DFT results

| Formula | Symmetry | Case | Functional | Result |
|---|---|---|---|---|
| trigonal Sn2HfSSe5 | P3m1, #156 | - | r2SCAN+D3(BJ) | mean electron effective mass 0.41 electron masses |
| MgV5O12 | C2 | -2% uniaxial strain along [100] | r2SCAN+rVV10 | net magnetic moment 0.17 μB per atom |
| MnCo2In | Fm-3m | on the lattice of MnCo2Al | DFT-r2SCAN | bulk modulus 308 GPa |
| monoclinic InBi2Se4Cl | C2/m, #12 | - | DFT-PBEsol | transverse speed of sound in a polycrystal 1.726 km/s; elastic Debye temperature 194.7 K |